Task: estimate the MS2 result for GeCSi2O8 (P3) (remark: doubtful: it includes the strain energy of another functional's geometry).
Answer: alloy formation enthalpy from the P321 parent compounds GeSiO4 and CSiO4 -73.07 meV per atom